Simulation summary

DFT (PBE) predicts that a (0001) film of Ag (about 12 Å thick, with Cu for the outermost Ag) has an electron work function of 4.50 eV.

DFT (PBE) predicts that a neutral Ni monovacancy (site 2 of 3) in cobalt platinum nickel silicide Co2PtNi3Si6 (Pm, #6) (24-atom cell) has an average nearest-neighbor outward relaxation at the defect site of -0.035 Å and a displacement d_max of the most displaced host atom of 0.056 Å.